Simulation summary

- ordered Sn1.5GeSi0.5N4 (R3m, rhombohedral), uniaxially strained by +1% along [1-100]: PBEsol volume per atom 11.3 Å³ per atom
- ScV2B6 (P6_3/mmc, hexagonal): PBEsol ΔE_f -0.85 eV atom⁻¹
- Na2LiCu3Ge6 (R32, rhombohedral): PBEsol volume per atom 21.0 Å³ per atom
- SrAl6Zn4 (P-6m2, hexagonal): vdW-DF-C09 volume per atom 18.0 Å³ per atom